First-principles data

## Al1 La2 Si2 (Pbam, no. 55)
r²SCAN results
formation energy: -0.7 eV per atom

## Ga1 Ir3 La6 (P2₁/m, no. 11)
r²SCAN results
nearest neighbours (La–Ir): 2.81 Å
nearest neighbours (La–Ga): 3.23 Å

## As1 Po3 Tl3 (R3m, no. 160)
r2SCAN+rVV10 results
interband ε2 (3 eV): 16
interband ε2 (5 eV): 8.1

## Ag3Sn4Se8 (C2/m)
r2SCAN+rVV10 results
mean Bader charge (Ag): 0.40 e
mean Bader charge (Sn): 1.14 e
mean Bader charge (Se): -0.72 e

## silver chromate (Fddd, no. 70)
r2SCAN shifted to the HSE06 gap results
refractive index at long wavelengths: 2.54
electronic permittivity: 6.46
refractive index at 589 nm: 2.92
birefringence at long wavelengths: 0.065
birefringence at 589 nm: 0.442
onset of direct absorption at 1 per μm: 1.67 eV

## W2Co3Rh3 (P-6m2)
r²SCAN results
volume: 13 Å³ per atom

## O1 Sc6 (Pnma, no. 62)
r²SCAN results
electrons outside the atoms per formula unit: 0.21

## Rb3GaBi2 (Ibam)
HSE06 results
calculated band gap: 0.5 eV

## Ca4 Ga2 In1 (R3̄m, no. 166)
r²SCAN results
unscreened plasma energy of free electrons: 2.88 eV
least unscreened plasma energy over polarisations: 2.58 eV
lowest plasmon: 10.78 eV
plasmonic quality −ε1/ε2 at 633 nm: 0.39
sunlight absorbed by an opaque piece: 39 %
daylight through a 10 nm film: 31 %

## Ge1 Rh2 Zn2 (P4/mbm, no. 127)
r²SCAN results
interband ε2 (0.5 eV): 36
interband ε2 (0.75 eV): 19
interband ε2 (1 eV): 13
interband ε2 (1.25 eV): 7.6
interband ε2 (1.5 eV): 8.3
interband ε2 (2 eV): 13

## Ca3YAu4 (Im-3m)
r²SCAN results
calculated band gap: 0.0 eV

## Cl6 Li1 Sb1 Sn1 (P312, no. 149)
r2SCAN + SOC results
valence spin splitting: 0.00 meV
valence spin splitting coefficient α: 0.09 eV Å
conduction spin splitting: 65 meV
conduction spin splitting coefficient α: 0.77 eV Å